Calculated properties

[r²SCAN+rVV10] NF₃ adsorbed on the amorphous HfO₂ surface carrying 6.7 OH per square nanometre, coverage 0.84 × 10¹⁴ cm⁻², molecular state (remark: one small patch, and a learned potential made the glass): shortest interfacial N-Hf bond, adsorbate N to substrate Hf = 2.74 angstrom, maximum adsorption-induced F–N bond length change = -0.011 angstrom
[DD-PBE0] H interstitial in amorphous In-Ga-Zn-O (In:Ga:Zn = 4:2:3), structure 1, 168 atoms per cell, E_F = E_C, μ = ½E(H₂) (remark: a learned potential made the glass; not checked against measurements): defect formation energy at the lowest-energy site, q = +1 = -0.92 eV, formation energy E_f at the most favorable site for charge -1, with the -1 state restricted to the hydride = 0.56 eV, defect formation energy at the lowest-energy site (q = -1, OH beside two trapped electrons) = 0.47 eV
[r²SCAN on r²SCAN+rVV10 geometries] clean (110)-oriented NiAl surface, Cl atom (bonded to 2 Ni and Al of the surface) of reacted ClF3 (split into Cl (on Al and Ni) and 3 × F (on Al)), adsorption density 1.08 nm⁻² (remark: other products may be lower): atoms-in-molecules (AIM) charge on Cl in the ground state = -0.66 e, q_Bader(Cl) with the core hole (hole charge included) = -0.10 e, extra electrons in the adsorbate's Bader volumes with the core hole relative to the ground state (overestimate of charge transfer) = 0.47
[DD-r²SCAN] monoclinic InGaZnO₄ (P2/m, #10), Zn vacancy complexed with a Ga-on-Zn antisite (VZn–GaZn), cations ordered, energetically most favourable configuration at each charge (remark: not checked against measurements): P_min (q = -1, E_F at VBM), lowest principal value of the elastic dipole tensor P_ij (P > 0 for expansion) = -6.1 eV, middle principal elastic dipole moment at charge -1, Fermi level at VBM (sign convention: positive expands the crystal) = -2.6 eV, largest eigenvalue of the defect force-dipole tensor at charge -1, with the Fermi level at the valence band edge (positive when the defect expands the lattice) = -1.5 eV
[r²SCAN on r²SCAN+rVV10 geometries] α-cristobalite SiO₂(101) slab with single (Q3) silanols at a coverage of 4.9 nm⁻², Hf atom (in Cl3H2HfO3Si; bonded to O and 3 Cl, and to O of the surface) of the adsorbed product of the step Si-O-H* + HfCl4 → Si-O-HfCl3* + HCl (earlier: SiCl4 binds at O-H and loses Cl as HCl, then H2O replaces the grafted group's Cl with OH, releasing HCl (three times)), adsorption density 0.61 nm⁻² (remark: the product may have lower forms): atoms-in-molecules (AIM) charge on Hf in the ground state = 2.47 e, q_Bader(Hf) with the core hole (hole charge included) = 2.53 e, extra electrons in the adsorbate's Bader volumes with the core hole relative to the ground state (overestimate of charge transfer) = 0.13
[DFT (PBEsol)] single Rh adatom at an A-type step on Rh(111) with 50% Zn in the edge row, at every other site (remark: the added element's arrangement is assumed): nearest-neighbour distance to Rh at the foot of the step = 2.51 angstrom, atoms-in-molecules (Bader) charge at the step foot = -0.08 e, magnitude of the Hirshfeld spin moment at the step's foot = 0.00 Bohr magnetons
[r²SCAN+rVV10] free-standing monolayer 2H-MoTe₂ with V replacing Mo beside a missing Te atom (remark: not checked against measurements): association energy for neutral pair from neutral constituents (positive if bound) = 0.12 eV
[PBE0-D3(BJ)/SMD//B3LYP-D4 with no outer waters and a literature proton hydration energy] aqueous half-reaction [Cu(H2PO4)(H2O)5]⁺ + e⁻ ⇌ [Cu(H2PO4)(H2O)3] + 2 H2O, ligand, in any protonation state: phosphate (remark: the same calculation in ωB97M-V/SMD missed its lab check; the method's mean absolute error on like measurements is 0.38 V): standard electrode potential vs SHE = 0.30 V
[r2SCAN meta-GGA] polar orthorhombic (Pca21) HfO₂ with Ce on 6.25% of the cation sites, Hf₃₀Ce₂O₆₄ SQS (one configuration), (111) film strained biaxially by +3%, collective polarization reversal with role reversal of polar and spacer layers (remark: not checked against measurements): ferroelectric switching barrier = 19.2 meV per formula unit, energy of the polarization-reversed state with respect to the starting state, for a fixed dopant arrangement = 0.0 meV per formula unit, ferroelectric polarization P_s along c, half of the total reversal 2P_s = 38.9 μC cm⁻²
[r²SCAN-D4//ωB97X-D3(BJ)] the gas-phase addition WOF4 + H2 → WH(OH)F4 (remark: not checked against measurements): ΔH‡(298 K) relative to separated reactants on the singlet surface = 181.2 kJ/mol
[HSE06 hybrid DFT] bixbyite In2O3 (Ia-3), interstitial As, charge +3 (remark: rough, as an atom is too loosely held to be harmonic): As–O bond-stretching force constant (3 nearest O neighbours) = 15.6 eV/Å², radial spring constant between arsenic and the 4th to 6th closest oxygen atoms = -0.3 eV/Å²
[LC-ωPBE-D3(BJ)/SMD//B3LYP-D4 with no outer waters] aqueous equilibrium [Fe(H2O)6]³⁺ + P2O7⁴⁻ ⇌ [Fe(HP2O7)(OH)(H2O)3]⁻ + 2 H2O, ligand, in any protonation state: pyrophosphate (remark: the same calculation in ωB97M-V/SMD missed its lab check; the method's mean absolute error on like measurements is 8.8 log units): log₁₀ K_bind (25 °C) = 51.4
[B2GP-PLYP-D3(BJ)//ωB97X-D3(BJ)] gaseous InI2, name: indium diiodide (remark: not checked against measurements; probably a little low, as the bonds to iodine come out too short): EA_vert = 2.58 eV, vertical detachment energy (VDE) of the anion = 3.44 eV
[B2GP-PLYP-D3(BJ)//ωB97X-D3(BJ)] the gas-phase dissociative electron attachment e⁻ + SO2H2 → HSO2⁻ + H (remark: not checked against measurements): thermochemical threshold E_th(0 K) = 0.39 eV
[B2GP-PLYP-D3(BJ)//ωB97X-D3(BJ)] gas-phase DEA channel Sb(CF₃)₃ + e⁻ → Sb(CF₃)₂ + CF₃⁻ (remark: not checked against measurements): thermochemical threshold E_th(0 K) = 0.58 eV
[B2GP-PLYP-D3(BJ)//ωB97X-D3(BJ)] the gas-phase dissociation Ta(NEt)Cl3 → Ta(NEt)Cl2 + Cl (remark: not checked against measurements): bond dissociation energy at 0 K = 4.99 eV
[DFT-LDA] polar Pca2₁ phase of HfO₂ with 6.25 cat.% Y and 6.25 cat.% Nb, (001) epitaxial film, +2% biaxial strain, alloy modeled by one Hf₂₈Y₂Nb₂O₆₄ SQS (remark: not checked against measurements): direction-averaged clamped-strain static permittivity = 24.4, static dielectric constant normal to the film at fixed strain = 23.7, orientationally averaged ε_∞ = 5.24, static dielectric constant along the long a axis at fixed strain = 21.4, κ along b (static, fixed strain) = 28.2, polar-axis (c) static dielectric constant, strain-clamped = 23.7
[r²SCAN+rVV10 on rev-vdW-DF2 geometries] bare Cu(111) substrate, ordered monolayer of the thiol C11H24OS (R-SH → RS* + ½ H2, R = 11-hydroxyundecyl), areal density 5.21 nm⁻², 2-molecule supercell (remark: this kind of calculation missed its lab check; without the metal adatoms that real thiolates bind; such changes were mostly too negative): ΔΦ = -0.24 eV
[rev-vdW-DF2] SiH2N(C(CH3)(NCH3))(CH3) adsorbed on Ru/Si-terminated CsCl-type RuSi(110): nearest-neighbour N_ads–Si_surf distance = 1.92 angstrom, nearest-neighbour Si_ads–Ru_surf distance = 2.32 angstrom, shortest Si(adsorbate)–Si(surface) bond length = 2.88 angstrom, nearest-neighbour H_ads–Ru_surf distance = 1.74 angstrom, longest C–N bond in the adsorbed species = 1.47 angstrom, C–C bond length in the adsorbate = 1.50 angstrom
[r²SCAN + Boltzmann transport with a constant mean free path] TaGa3 (I4/mmm), r2SCAN structure (remark: not checked against measurements): [ρ(B) − ρ(0)]/ρ(0) (orbital, B ⊥ J, mean of three axes, Bλ = 100 T nm) = 3.8 %, [ρ(B) − ρ(0)]/ρ(0) (orbital, B ⊥ J, mean of three axes, Bλ = 1000 T nm) = 97 %, three-axis-averaged longitudinal orbital magnetoresistance at Bλ = 100 T·nm = 1.2 %, three-axis-averaged longitudinal orbital magnetoresistance at Bλ = 1000 T·nm = 11 %
[DFT (PBEsol)] Pca2_1 HfO₂:(La,Al) with 3.12% La and 3.12% Al on the cation sublattice and 1.56% charge-compensating V_O on the O sublattice, fully relaxed, one Hf₃₀LaAlO₆₃ SQS, uniform switching through the tetragonal P4_2/nmc structure (remark: not checked against measurements; the tetragonal structure is distorted): ferroelectric switching barrier = 49.7 meV per formula unit, energy of the polarization-reversed state with respect to the starting state, for a fixed dopant arrangement = 20.9 meV per formula unit, ferroelectric polarization P_s along c, half of the total reversal 2P_s = 48.5 μC cm⁻²
[transition-state theory on rev-vdW-DF2//r²SCAN+rVV10] Si(100)-(2×1), with one H on each dimer atom, reaction B2H6 → B2H5* + H* (opening one of the surface's Si-Si bonds), 1.18 nm² cell, gas at 10 Pa (remark: this method missed its lab check on sticking probabilities; a lower path may exist; with estimated vibrations): log10(r_net / s⁻¹) per site at 150 °C, competing reactions neglected = -28.6, log10(r_net / s⁻¹) per site at 250 °C, competing reactions neglected = -22.6, log10(r_net / s⁻¹) per site at 350 °C, competing reactions neglected = -18.6, log10(r_net / s⁻¹) per site at 450 °C, competing reactions neglected = -15.7
[r²SCAN + a Boltzmann size-effect model] MgCu4In (F-43m), (111) top surface, current along [10-1], single crystal with fully diffuse surfaces (remark: not checked against measurements; its bulk resistivity comes from a calculation that missed its lab check): electrical resistivity as a 5 nm thin film at 295 K = 15.9 uOhm cm, electrical resistivity as a 10 nm thin film at 295 K = 12.5 uOhm cm, electrical resistivity as a 20 nm thin film at 295 K = 10.7 uOhm cm
[binary-encounter-Bethe (BEB) theory on Hartree-Fock orbitals with an ωB97M-V threshold] gaseous SiMe2(OMe), name: methoxodimethylsilicon (remark: not checked against measurements): electron-impact total ionization cross section (TICS) at 8 eV = 0.174 Å², electron-impact total ionization cross section (TICS) at 10 eV = 0.544 Å², electron-impact total ionization cross section (TICS) at 12 eV = 0.885 Å², electron-impact total ionization cross section (TICS) at 15 eV = 1.84 Å², electron-impact total ionization cross section (TICS) at 20 eV = 4.69 Å², electron-impact total ionization cross section (TICS) at 30 eV = 8.98 Å²
[B2GP-PLYP-D3(BJ)//ωB97X-D3(BJ)] the gas-phase dissociative ionization e⁻ + GeCl(OMe) → Ge(OMe) + Cl⁺ + 2 e⁻ (remark: not checked against measurements): thermochemical threshold E_th(0 K) = 17.16 eV
[ωB97M-V//ωB97X-D3(BJ)] gaseous PEt3, name: triethylphosphine (remark: not checked against measurements): IE_ad = 7.53 eV
[r²SCAN + spin-orbit coupling] rock-salt YS (Fm-3m, #225), relaxed using the r2SCAN functional: Sharvin conductance per unit area through the (001) plane = 0.701 ×10¹⁵ S/m², Sharvin conductance per unit area through the (110) plane = 0.759 ×10¹⁵ S/m², Sharvin conductance per unit area through the (111) plane = 0.780 ×10¹⁵ S/m²
[scalar-relativistic r²SCAN] an isolated pair of neutral Be and As atoms, lowest electronic state found, classical scattering by the repulsive part of the potential, Be striking As at rest, by laboratory energy (remark: not checked against measurements): nuclear stopping cross-section S_n(E) at E = 112 eV = 42.4 eV Å², nuclear stopping cross-section S_n(E) at E = 336 eV = 66.2 eV Å², nuclear stopping cross-section S_n(E) at E = 1120 eV = 94.5 eV Å², nuclear stopping cross-section S_n(E) at E = 3361 eV = 109 eV Å²
[ωB97X-D3(BJ)] intermediate of the gas-phase ligand exchange Ru(Me-amd)2(CO)2 + Si2H6 → RuH(Me-amd)(CO)2 + CH3NC(CH3)N(CH3)SiH2SiH3, singlet, with both the old and the new bonds; Me-amd: N,N'-dimethylacetamidinate: length of the Ru–N bond that is cleaved in the reaction = 2.14 angstrom, Mayer bond order of the reaction's scissile Ru–N bond = 0.36, length of the Si–H bond that is cleaved in the reaction = 1.67 angstrom, Mayer bond order of the reaction's scissile Si–H bond = 0.42, Ru–H separation for the bond created by the reaction = 1.67 angstrom, Mayer bond index of the Ru-H bond that the reaction creates = 0.50
[HISS] one N atom replacing one O atom in amorphous Ga-Zn oxide (Ga:Zn atomic ratio 1:5), on a host O site, original nearest neighbours Ga (1.82 Å), Ga (1.84 Å) and Zn (1.98 Å) (remark: a learned potential made the glass; not checked against measurements, and a related check on crystals missed; a single hole may be bound too weakly; one site in one model): effective electron correlation energy (U) = 1.53 eV
[HSE06 ΔSCF on r²SCAN geometries] monoclinic ZrO2 (P21/c), Si on Zr's site next to interstitial O, charge 0, atom: Si with 5 O at 1.66 to 1.80 Å, part of the defect (remark: such values missed their lab check; the frozen core may make Si's shifts 10 to 20% too large): Si 2p core-level binding energy shift relative to substitutional Si on the Zr site in charge state 0 = 0.03 eV
[r²SCAN+rVV10//rev-vdW-DF2] the reaction TiCp2* → Ti(Cp)* + (Cp)* on Si-terminated C54-TiSi2(111) (remark: the same calculation in rev-vdW-DF2 missed its lab check; DFT didn't follow the whole path): forward barrier E_a,fwd, referenced to the adsorbed reactant = 1.06 eV